Simulation summary

2H-AlN, Ge substitutional on Al next to a Mg substitutional on Al, charge +1, spin 1/2, about Cs symmetry, nucleus: Al with 4 N at 1.87 to 1.91 Å, 1.91 Å from the atom with the most spin, mean of 2 alike by r2SCAN on HSE06 geometries (remark: the isotropic part lacks core polarization) → isotropic ²⁷Al hyperfine coupling a -22.2 MHz, axial ²⁷Al hyperfine coupling b (A∥ = a + 2b) 0.65 MHz